DFT results

crystal  symmetry  case  theory  remark  result
isolated Ni⁰–Sr⁰ atom pair  -  lowest state found, E(AB) − E(A) − E(B)  scalar-relativistic ωB97M-V  not checked against measurements  interaction energy ΔE_int at 0.25 Å 10801.6 eV; interaction energy ΔE_int at 0.3 Å 7066.6 eV; interaction energy ΔE_int at 0.35 Å 4688.0 eV; interaction energy ΔE_int at 0.4 Å 3258.5 eV; interaction energy ΔE_int at 0.45 Å 2339.8 eV; interaction energy ΔE_int at 0.5 Å 1704.6 eV
wurtzite AlN with Mg on 2.08% of the cation sites and O on 2.08% of the anion sites  -  relaxed lattice parameters and positions (zero stress), one Al47MgN47O SQS, no configurational averaging  LDA  the same calculation in r2SCAN+rVV10 missed its lab check  squared thickness-mode coupling factor k_t² 8.3 %
isolated S⁰–Mn⁰ atom pair  -  for the lowest-energy unrestricted determinant found  scalar-relativistic ωB97M-V  unlike r2SCAN's  net number of unpaired electrons at 0.7 Å 1; net number of unpaired electrons at 1.3 Å 3; net number of unpaired electrons at 1.4 Å 3
the gas-phase dissociation YCl3(SMe2)⁺ → YCl2(SMe2)⁺ + Cl  -  -  ωB97M-V//ωB97X-D3(BJ)  not checked against measurements  energy of dissociation at 0 K 1.81 eV
Cl-covered Ge(111) with one adatom bound to each topmost Ge  -  etch step (*Ge)3GeCl + MeOH(g) → (*Ge)3Ge(OCH3) + HCl(g) (MeOH replacing Cl), lateral cell size: 1.25 nm²  r²SCAN+rVV10  so low a frequency is only rough  TS imaginary frequency (lower bound) 71 1/cm
reaction Ti(CH3CH(CH2)CH3)(N(CH3)2)2Cl* + H* → Ti(N(CH3)2)2Cl* + CH3CH(CH3)CH3* on Al-terminated Al3Ti(110)  -  -  RPBE//rev-vdW-DF2  -  activation barrier from reactants adsorbed at infinite separation 0.17 eV
clean (0001) surface of ruthenium in comparison with amorphous Al2O3 bearing 7.2 OH per square nanometer  -  initial uptake of tricarbonyl(trimethylenemethane)ruthenium after the inhibitor butylphosphonic acid (100 Pa; a layer with a one-molecule gap in each cell wherever it stays), at 10 Pa precursor  transition-state theory on r²SCAN+rVV10 (no better than guessing on published processes)  this method missed its lab check on sticking probabilities; first steps on ideal surfaces, not a film's selectivity; one patch of a glass that a learned potential made; the slab has a lower form; this approach missed its lab check on selectivity; uptake on Ru(0001) is rough  log10 of the uptake rate ratio of Ru(0001) to Al2O3 at 150 °C -3.8
ZrO2 (polar orthorhombic Pca2₁) doped with B on 12.5% of the cation sublattice and charge-balanced by vacancies on 3.12% of O sites  -  zero stress, single Zr28B4O62 SQS, homogeneous polarization switching via the tetragonal phase  LDA  not checked against measurements; the polar phase is strongly distorted; the tetragonal structure is distorted  ferroelectric switching barrier 56.2 meV per formula unit; energy offset of the reversed-polarization state from the starting state, without dopant migration 20.3 meV per formula unit; Psp (half the switching charge along c) 40.3 μC/cm²
O interstitial at the asymmetric 77° (9 -5 -4 -3)/(-3 8 -5 -7) grain boundary in hcp Ru  -  ML-potential energy ranking 10 of 116 (1 = lowest energy), solute loading 1.09 atoms per nm²  RPBE  not checked against measurements  ΔE_seg (reference: solute at its most stable site in bulk Ru, negative = favourable) -1.84 eV
nitrided 4H-SiC/SiO2 stack with (0001) and (000-1) interfaces  -  added C atom (bonded to 4 C at 1.63 to 1.69 Å; 5.8 Å into the 4H-SiC from the interface at the Si face (0001) of 4H-SiC) at C on Si's site (charge 0; 5.8 Å into the 4H-SiC from the interface at the Si face (0001) of 4H-SiC) in a stack  PBEsol ΔSCF on HSE06 geometries  atoms' shifts narrowly missed their lab check; one small model of the interface  C 1s core-level shift relative to the mean binding energy inside defect-free 4H-SiC 3.14 eV; initial-state C 1s CLS vs. the mean line of the defect-free 4H-SiC interior 3.21 eV; total minus initial-state C 1s core-level shift, both referenced to the mean line inside defect-free 4H-SiC -0.07 eV
free-standing 2H-MoS2 monolayer with N replacing one S atom and a neighbouring S atom missing from the same plane  -  -  rev-vdW-DF2  a lower bound, as the guest's own compounds aren't counted; not checked against measurements  E_f (q = 0, Mo-rich, μ_N from N2 gas) 1.89 eV; E_f (q = 0, S-rich, μ_N from N2 gas) 4.57 eV
α-cristobalite SiO2(101) with single silanols (one OH per surface Si) at 4.9 per nm²  -  reaction O-H* + GaMe3 → O-GaMe2* + CH4 (first ligand exchange), 1.63 nm² simulation cell  r²SCAN+rVV10  not checked against measurements  energy of adsorption before reaction, with negative values for bound states -0.80 eV; E(separated products) − E(separated reactants) -1.45 eV; E_rxn at the most stable site found (separated products vs. separated reactants) -1.80 eV; reaction energy to the adsorbed product state, referenced to the separated reactants, before desorption -1.67 eV; ΔE_des of the gaseous product 0.22 eV
alpha-aluminum(III) oxide  R-3c, No. 167  O-site C, charge +3, spin 1/2, about C1 symmetry, nucleus: Al with 5 O at 1.76 to 2.07 Å and 1 C at 2.16 Å, 2.16 Å from the atom with the most spin  HSE  -  N↑ − N↓ in the atom's Voronoi cell 0.038 electrons; local s-channel spin population (PAW-sphere projection) 0.004 electrons; site-projected net spin of p character (PAW sphere) 0.009 electrons; Nd↑ − Nd↓ in the atom's PAW sphere 0.007 electrons
the aqueous oxidation of the Ge-H bond of Ge(GeH3)3-H (a cluster model of germanium) by peracetic acid  -  3 further explicit waters, etchant at 1 mol/L, one-step oxidation  ωB97M-V/C-PCM//B3LYP-D4  this method missed its lab check; probably too high, as this functional overestimates saddles with a long O-O bond  Gibbs free energy of the transition state (Ge–O and H–O formation, Ge–H and O–O cleavage) relative to the separated reactants at 25 °C 137.2 kJ/mol
aqueous-phase oxidation of SiH2F-GeH3 (a model cluster for SiGe) with H2O2 at the Si-Ge bond  -  microsolvated by 3 additional H2O, c(etchant) = 1 mol/L, oxidation in multiple steps  DLPNO-CCSD(T)/CBS//B3LYP-D4 plus ωB97M-V/SMD solvation  this method missed its lab check; ωB97M-V's barriers for Ge and SiGe are far above those from measured etch rates  Gibbs free energy barrier at 25 °C (largest rise from the reactants or any preceding minimum) 84.6 kJ/mol; log10 of the Eyring rate constant per bond (s⁻¹) at 25 °C and 1 M etchant -2.0
fluorinated monoclinic ZrO2(001), with 7.5 bridging F per nm²  -  surface O atom (bonded to 3 Zr; 1.8 Å below the surface's top heavy atom; one of 4 alike)  PBEsol ΔSCF on r²SCAN+rVV10 geometries  its lab check passed, but had no case like this  EB(O 1s) (E_vac = 0, calibrated to one experimental line) 536.17 eV; O 1s BE shift from the substrate signal -0.05 eV
low-density a-InGaZnO4 model with ρ = 5.24 g·cm⁻³  -  Ga atom (bonded to 4 O; 2.71 Å from the defect) at interstitial H (charge -1; as a hydroxyl; nearest metals Ga at 2.5 Å, Ga at 2.7 Å, In at 2.7 Å, Ga at 3.3 Å and Zn at 3.3 Å)  r²SCAN  not checked against measurements; a learned potential made the glass; metals trap two of the electrons, and in HSE06 such forms are almost never as stable as charge +1; includes a lasting rearrangement of the glass; without the cell's charged background, about 0.2 eV higher per unit of positive charge; with the core hole its sign may differ  ΔEB(Ga 1s, initial state) with respect to the pristine-film Ga average -0.09 eV; ΔEB(Ga 1s, initial state) with respect to the same site in the defect-free cell -0.05 eV
a rearranged form of hydroxylated hexagonal La2O3(0001), with OH, after replacing 10.0 OH per nm² by Cl  -  1.20 nm² cell  RPBE//r²SCAN+rVV10  a rebuilt layer, which a real surface needn't reach  change in vacuum level on surface modification, aligned to the potential in the slab interior 2.05 eV
isolated H⁰–N⁰ atom pair  -  lowest-lying state found, classical elastic scattering, repulsive part of the interaction, N initially at rest, vs. H lab kinetic energy  scalar-relativistic r²SCAN  not checked against measurements  nuclear stopping cross-section εn at an incident energy of 107 eV 5.09 eV Å²; nuclear stopping cross-section εn at an incident energy of 322 eV 5.73 eV Å²; nuclear stopping cross-section εn at an incident energy of 1072 eV 4.47 eV Å²
gas-phase dissociative ionization e⁻ + AlEt2Cl → AlEtCl + C2H5⁺ + 2 e⁻  -  -  B2GP-PLYP-D3(BJ)//ωB97X-D3(BJ)  not checked against measurements  minimum energy thermochemically required for the reaction at 0 K 11.28 eV
zinc blende Al0.75Sc0.25N with Hf on 8.33% of the cation sites and C on 8.33% of the anion sites  -  stress-free, one quasi-random Al32Sc12Hf4C4N44 cell  GGA-PBEsol  not checked against measurements  relative energy with respect to the wurtzite phase 128.4 meV per formula unit
the aqueous cleavage of the Si-N bond of Si(NH2)(OH)2-NHSiH3 (a cluster model of silicon nitride) by H3PO4  -  3 further explicit waters, etchant at 1 mol/L, associative path  ωB97M-V/C-PCM//B3LYP-D4  this method missed its lab check; probably overstates the barrier, as another protonated group would leave first; ωB97M-V's Si-N barriers are far below those from measured etch rates  Gibbs free energy barrier at 25 °C (largest rise from the reactants or any preceding minimum) 39.6 kJ/mol; log10 of the Eyring rate constant per bond (s⁻¹) at 25 °C and 1 M etchant 5.9
antimony-doped 4H-SiC (P6_3mc) containing 1.3×10²¹ cm⁻³ of substitutional Sb_C (2.78% of that sublattice)  -  r2SCAN cell dimensions of the dopant-free crystal, periodic neutral dopants, h site 4-fold coordinated by Si, local point group 3m, spin-orbit effects excluded  TASK on r²SCAN geometries  the same calculation in HSE06 missed its lab check; another form is close in energy, and other methods may prefer it  cc component of the optical mass tensor for undoped host bands rigidly filled to the same electron density 0.631 m_0; optical effective mass perpendicular to the c axis (undoped host, rigid bands, same electron concentration) 0.369 m_0
gas-phase reaction [Ba(NEtMe)2]2 → 2 Ba(NEtMe)2  -  -  r²SCAN-D4//PBE0-D3(BJ)  not checked against measurements  ΔH_298K of dissociation 200.0 kJ/mol
amorphous indium gallium zinc oxide with an atomic ratio of In:Ga:Zn = 2:1:2  -  Zn atom (neighbours O at 2.03, 2.05, 2.06 and 2.09 Å; nearest metal In at 2.97 Å; 2.15 Å from the defect) at an O vacancy (charge +1; the missing O was bonded to 2 Ga and 1 Zn; nearest metals Ga at 1.6 Å, Zn at 2.2 Å, Ga at 2.7 Å, Zn at 2.9 Å and Ga at 3.4 Å)  HSE06 on r²SCAN geometries  not checked against measurements; a learned potential made the glass; the isotropic part lacks core polarization; this form is never the stable one in HSE06  isotropic ⁶⁷Zn hyperfine coupling constant 43.7 MHz; principal ⁶⁷Zn hyperfine coupling constant of smallest magnitude 38.7 MHz; zinc-67 principal hyperfine parameter A of intermediate magnitude 41.3 MHz; ⁶⁷Zn HFC tensor principal value of greatest magnitude 51.1 MHz
monoclinic hafnium(IV) oxide  P21/c, No. 14  Ru interstitial defect, overall spin moment 1 μB when the defect charge is +3, 2 μB when it is +2  HSE  a lower electronic state was found; the spin is unsure; the host also self-traps holes; such barriers missed their lab check, and real ones can be far lower  classical barrier for hole capture at charge state +2 (configuration-coordinate diagram) 0.07 eV; Marcus barrier height for hole trapping at the defect with charge +2 0.00 eV
(010)-oriented β-Ga2O3 with a hydroxylated surface, 5.8 terminal and 5.8 bridge-bonded OH per nm²  -  reaction O-GaMe2* + H2O → O-GaMe(OH)* + CH4 (co-reactant's ligand exchange; following O-H* + GaMe3 → O-GaMe2* + CH4; the grafted Ga is bonded to one O and one OH of the surface), 1.37 nm² simulation cell  r²SCAN+rVV10  -  d_Ga-O (new bond, final state) 1.94 Å
TiB2 (titanium diboride)  P6/mmm, No. 191  vacancy-assisted Si migration, on the Ti sublattice, in a pair with one Ti vacancy  PBEsol on r²SCAN geometries  not checked against measurements; may not be converged with the cell's size  solute–vacancy binding energy (positive = attractive) 0.57 eV
gaseous ScMe2(OH)  -  name: hydroxodimethylscandium  ωB97M-V without VV10//ωB97X-D3(BJ)  not checked against measurements  static isotropic electronic polarizability α_iso 10.1 Å3
gas-phase dissociative ionization e⁻ + TaCl4(NEtMe) → TaCl3(NEtMe) + Cl⁺ + 2 e⁻  -  -  PBE0-D3(BJ)//ωB97X-D3(BJ)  not checked against measurements  minimum energy thermochemically required for the reaction at 0 K 16.74 eV
free-standing (100) film of 6 cation layers cut from body-centred tetragonal (P42/mnm) AlN  -  hkl relative to a 5.3 Å × 5.3 Å × 3.1 Å cell, unpassivated  LDA on r²SCAN+rVV10 geometries  not checked against measurements  surface energy per unit area (mean of both faces) 1.8 J/m2; total energy minus that of bulk wurtzite (B4, P63mc) 383.7 meV per cation; energy of the crystal that it was cut from relative to the bulk wurtzite (P63mc) phase 81.2 meV per cation; absolute value of the vacuum-level discontinuity across the film 0.00 eV
wurtzite Al0.75Sc0.25N with Si on 6.25% of the cation sites and compensating vacancies on 2.08% of the cation sites  -  (0001) film at -3% biaxial strain, one quasi-random Al32Sc12Si3N48 cell, single domain  LDA  not checked against measurements  elastic constant C11 345 GPa; elastic constant C12 176 GPa; elastic constant C13 129 GPa; elastic constant C33 301 GPa; elastic constant C44 75 GPa